Calculated properties

When the band of the O-H stretch of OH bonded to Hf and Zn (one mode per cell) at the reacting site after the step Hf-O-H* + ZnEt2 → Hf-O-ZnEt* + C2H6 (earlier: HfCl4 binds at O-H and loses Cl as HCl, then H2O replaces the grafted group's Cl with OH, releasing HCl (three times)) on α-cristobalite SiO₂(101) surface with 4.9 single silanol groups per nm² (1.6 nm² cell) is calculated with rev-vdW-DF2 (remark: not checked against measurements; the product may have lower forms), the absolute IR intensity A per cell (E-field perpendicular to the surface) is 31 km/mol.